Simulation summary

We ran SevenNet-0 (machine-learned potential) on orthorhombic ordered Si0.5Sn0.5 in Pmma and found that its formation energy per atom is 0.39 eV atom⁻¹.
We ran HSEsol on hexagonal Ba1 Hf1 S3 in P63/mmc and found that its computed direct gap Eg,dir is 0.842 eV.